With PBEsol, we obtain for thortveitite-type zinc pyrovanadate an E_form of -2.06 eV atom⁻¹. Calculations on an isolated sheet of Ta2PdS4Se2 in Cm (1L) with PBE+D3(BJ) yield an E_form of -0.75 eV atom⁻¹. Calculations on an isolated sheet of MoWSe4 in Pmma (1L) with r2SCAN+rVV10 yield an E_form of -0.62 eV atom⁻¹. When LiOH (P4/nmm) is measured, the formation enthalpy is -111 kcal/mol. Calculations on lithium hydroxide (LiOH) in P4/nmm with SevenNet-l3i5+D3(BJ) (machine-learned potential) yield an E_form of -1.60 eV atom⁻¹.